crystal	system	theory	remark	result
hydroxylated wurtzite ZnO(0001), with 5.6 bridging OH per nm²	C atom (in C2H5; bonded to 2 H and C, and to Zn of the surface) of reacted ZnEt2 (split into C2H5Zn (on O) and C2H5 (on Zn)), coverage 0.92 per nm²	r²SCAN+rVV10	the slab has an unscreened polarization field; other products may be lower	bond length C-H 1.10 Å; bond length C-C 1.53 Å; bond length C-Zn (to the surface) 2.00 Å; height above the adsorbate-free surface's top heavy atom 0.9 Å
clean Cu(111)	C atom (bonded to 3 H and S; one of 2 alike) of intact adsorbed Me2S2, surface coverage 1.14 nm⁻²	r²SCAN+rVV10	at best metastable, as a reacted form is lower	bond length C-H 1.09 Å; bond length C-S 1.82 Å; height above the adsorbate-free surface's top heavy atom 3.3 Å
clean Ta(110)	C atom (bonded to H, N and C, and to Ta of the surface; C-N 1.45 Å, C-C 1.50 Å, C-surface Ta 2.35 Å) of intact adsorbed pyridine, surface coverage 0.81 nm⁻²	r²SCAN+rVV10	-	bond length C-H 1.09 Å; height above the adsorbate-free surface's top heavy atom 1.9 Å
clean Pt(111)	C atom (in CH3; bonded to 3 H, and to Pt of the surface; one of 2 alike) of reacted GaMe3 (split into CH3Ga (on Pt) and 2 × CH3 (on Pt)), surface coverage 0.94 nm⁻²	r²SCAN+rVV10	other products may be lower	bond length C-H 1.09 Å; bond length C-Pt (to the surface) 2.06 Å; height above the adsorbate-free surface's top heavy atom 2.2 Å
hydroxylated monoclinic ZrO2(-111) surface (4.5 bridging OH/nm²)	C atom (in C6H17HfN2O; bonded to 3 H and C; one of 2 alike) of the adsorbed product of the step O-Hf(NEtMe)3* + H2O → O-Hf(NEtMe)2(OH)* + HNEtMe (earlier: Hf(NEtMe)4 binds at O-H and loses NEtMe as HNEtMe), surface coverage 0.75 nm⁻²	r²SCAN+rVV10	the product may have lower forms	bond length C-H 1.09 Å; bond length C-C 1.51 Å; height above the adsorbate-free surface's top heavy atom 2.1 Å
chlorine-passivated Si0.5Ge0.5(100)-2×1 surface (one Cl on each dimer atom)	C atom (in CH3AlCl; bonded to 3 H and Al) of reacted AlMe2Cl (split into CH3AlCl2 (with Cl from the slab, on Cl) and CH3 (on Si)), surface coverage 0.82 nm⁻²	r²SCAN+rVV10	one random arrangement of the alloy; other products may be lower	bond length C-H 1.09 Å; bond length C-Al 1.93 Å; height above the adsorbate-free surface's top heavy atom 2.3 Å
bare RuAl(110)	C atom (bonded to H and 2 C, and to Al of the surface) of intact adsorbed phenol, coverage 1.00 per nm²	r²SCAN+rVV10	-	bond length C-H 1.10 Å; shortest bond length C-C 1.39 Å; longest bond length C-C 1.47 Å; bond length C-Al (to the surface) 2.33 Å; height above the adsorbate-free surface's top heavy atom 2.1 Å
bare (010) surface of NiSi (space group Pnma, b < a and b < c)	C atom (bonded to H and 2 C; one of 2 alike) of intact adsorbed CoCp2, surface coverage 0.89 nm⁻²	r²SCAN+rVV10	the thin slab distorts; the surface is metastable, as it has a lower form; partly dissociated, with a bond stretched by over 18%; a bond of the surface opens	bond length C-H 1.08 Å; shortest bond length C-C 1.37 Å; longest bond length C-C 1.43 Å; height above the adsorbate-free surface's top heavy atom 3.1 Å
α-cristobalite SiO2(101) with 4.9 single silanols per nm²	C atom (in C12H14O3Y; bonded to H, 2 C and Y; one of 6 alike) of the adsorbed product of the step O-Y(MeCp)2* + O3 → O-Y(MeCp)(MeCpO3)* (earlier: Y(MeCp)3 binds at O-H and loses MeCp as MeCpH), coverage 0.61 per nm²	r²SCAN+rVV10	the product may have lower forms	bond length C-H 1.08 Å; shortest bond length C-C 1.41 Å; longest bond length C-C 1.42 Å; bond length C-Y 2.61 Å; height above the adsorbate-free surface's top heavy atom 1.9 Å
OH-terminated anatase TiO2(001) (4.7 terminal OH nm⁻²)	C atom (in C6H16N, which has no bond to the surface; bonded to 3 H and C; one of 3 alike) of reacted NEt3 (turned into C6H16N (with H from the slab, with no bond to the surface)), surface coverage 0.78 nm⁻²	r²SCAN+rVV10	the real surface's full reconstruction is left out; other products may be lower	bond length C-H 1.09 Å; bond length C-C 1.52 Å; height above the adsorbate-free surface's top heavy atom 2.5 Å